Crystal  Space group  Case  Method  Remark  Specific surface energy [J/m2]
NaRhS2  P-3m1  (11-20) surface, 7.2 Å film  HSE12s  doubtful: it includes the strain energy of another functional's geometry  1.09
tetragonal TiGa2  I41/amd, No. 141  (001) slab, t_film = 18.1 Å  vdW-DF-cx  doubtful: it includes the strain energy of another functional's geometry  1.56
zircon scandium vanadate  -  (110) slab, t_film = 7.2 Å  PET-OMat-S (machine-learned potential)  -  0.68
monoclinic ordered PbSnSe0.5Te1.5  C2/m, No. 12  (100) slab, t_film = 7.3 Å  PBEsol  -  0.60